First-principles data

alpha-quartz silica, Au substituting for Si, charge +1, spin 1, about C1 symmetry, nucleus: O with 2 Si at 1.59 to 1.63 Å, 4.06 Å from the atom with the most spin by HSE06 hybrid DFT -> ¹⁷O isotropic hyperfine coupling constant -1.97 MHz, electron–nuclear dipolar coupling constant T for ¹⁷O (A∥ = A_iso + 2T) -4.81 MHz, e²qQ/h for ¹⁷O -4.72 MHz, η_EFG 0.15, atomic spin population (Voronoi partitioning) 0.052 electrons, integrated s spin density inside the atomic PAW sphere 0.001 electrons
monoclinic hafnium oxide, pair made of a vacant Hf site and Si substituting for Hf, charge -3, spin 1/2, about C1 symmetry, nucleus: O with 2 Hf at 2.11 to 2.21 Å, with the most spin by HSE06 hybrid DFT -> ¹⁷O isotropic hyperfine coupling constant -42.5 MHz, electron–nuclear dipolar coupling constant T for ¹⁷O (A∥ = A_iso + 2T) -130 MHz, e²qQ/h for ¹⁷O -15.3 MHz, η_EFG 0.13, atomic spin population (Voronoi partitioning) 0.891 electrons, integrated s spin density inside the atomic PAW sphere 0.012 electrons
hexagonal lanthanum oxide, H interstitial, charge 0, spin 1/2, about D3d symmetry, nucleus: O with 4 La at 2.35 to 2.44 Å and 1 H at 2.47 Å, 2.47 Å from the atom with the most spin, mean of 6 alike by PBEsol on HSE06 geometries (remark: this charge is never the stable one) -> ¹⁷O isotropic hyperfine coupling constant -7.80 MHz, electron–nuclear dipolar coupling constant T for ¹⁷O (A∥ = A_iso + 2T) -10.0 MHz, e²qQ/h for ¹⁷O -0.48 MHz, atomic spin population (Voronoi partitioning) 0.062 electrons
β-Ga2O3 (C2/m), Al on Ga's site next to interstitial O, charge -1, spin 1/2, on the Ga site with 6 O at a mean 2.00 Å, about C1 symmetry, nucleus: O with 2 Ga at 1.99 to 2.00 Å and 2 O at 2.12 to 2.13 Å, part of the defect and with the most spin by r2SCAN on HSE06 geometries (remark: this charge is never the stable one; in a test radical the isotropic part was over 25% off the all-electron value) -> ¹⁷O isotropic hyperfine coupling constant -86.9 MHz, electron–nuclear dipolar coupling constant T for ¹⁷O (A∥ = A_iso + 2T) -111 MHz